DFT results

CdBiSb (P3m1)
functional: PET-OMat-S (machine-learned potential)
cell volume per atom: 31.3 Å3/atom

LaBi3In4O12 (Pm)
functional: PBEsol
cell volume per atom: 13.7 Å3/atom

Sr2OsH6 (Fm-3m)
functional: PBEsol
cell volume per atom: 11.9 Å3/atom

Ti4Cu5Ag (Cmmm)
functional: r2SCAN
cell volume per atom: 14.3 Å3/atom

CuGa2AsTe2 (I-4m2)
functional: r2SCAN
cell volume per atom: 25.7 Å3/atom

Cu3VSeS3 (R3m)
functional: MACE-MPA-0+D3(BJ) (machine-learned potential)
cell volume per atom: 19.3 Å3/atom

Hf2TiPd2Ni2As4 (Pm)
functional: PBEsol
cell volume per atom: 16.0 Å3/atom

Mn3Re3Cd2Ge4 (Cmmm)
functional: PBEsol
cell volume per atom: 16.8 Å3/atom

MgTi2Co3 (P4/mmm)
functional: r2SCAN
cell volume per atom: 13.5 Å3/atom

MgBe2Zn2S5 (R3m)
functional: SevenNet-l3i5 (machine-learned potential)
cell volume per atom: 18.4 Å3/atom

HfZr2CoNi2Al3 (Amm2)
functional: HSE06
cell volume per atom: 15.6 Å3/atom

Cd3ZnSTe3 (Amm2)
functional: PBEsol
cell volume per atom: 30.1 Å3/atom

Li8S3O (Pm-3m)
functional: PBEsol
cell volume per atom: 13.2 Å3/atom

Li3Ag4Au4 (Cm)
functional: PET-OMAD-S (machine-learned potential)
cell volume per atom: 15.9 Å3/atom

Be2Hf (Cmmm)
functional: PET-OMAD-S (machine-learned potential)
cell volume per atom: 12.9 Å3/atom

BaGaAlSeS3 (Aem2)
functional: PET-OMAD-S+D3(BJ) (machine-learned potential)
cell volume per atom: 24.5 Å3/atom

Ca3Ni7SiGe (R3m)
functional: TM
cell volume per atom: 14.6 Å3/atom

Ti2Se3 (P2_1/m)
functional: PET-OMat-S (machine-learned potential)
cell volume per atom: 20.6 Å3/atom

MgCd3Te2Se2 (Cmm2)
functional: PBEsol
cell volume per atom: 30.7 Å3/atom

SnGeSi5C (I-4)
functional: PBE0
cell volume per atom: 18.5 Å3/atom

Sc3AlTe6 (R-3)
functional: SCAN+rVV10
cell volume per atom: 28.7 Å3/atom

Y3GaSi3 (Imm2)
functional: PBEsol
cell volume per atom: 20.4 Å3/atom

MnAlSi (P4/nmm)
functional: SevenNet-l3i5 (machine-learned potential)
cell volume per atom: 14.0 Å3/atom

Nb12Se3S (Fm-3)
functional: SevenNet-l3i5 (machine-learned potential)
cell volume per atom: 16.9 Å3/atom

CaLaAgTe3 (Cmcm)
functional: r2SCAN
cell volume per atom: 32.1 Å3/atom

Ag7AuSn (Imm2)
functional: HSE06
cell volume per atom: 18.3 Å3/atom

Fe3Ir3Co8 (Cmmm)
functional: PBEsol
cell volume per atom: 11.4 Å3/atom

Ti2MoFe (P4/mmm)
functional: EAM (force field)
cell volume per atom: 15.4 Å3/atom

TiSiGe (P2/c)
functional: PET-MAD-S 1.6 (machine-learned potential)
cell volume per atom: 14.8 Å3/atom

BaAl2Po4 (I422)
functional: LDA
cell volume per atom: 35.6 Å3/atom

Ti4Pd (I4/mmm)
functional: r2SCAN
cell volume per atom: 16.5 Å3/atom

BaMg2PtAu (Fmm2)
functional: SCAN+rVV10
cell volume per atom: 23.1 Å3/atom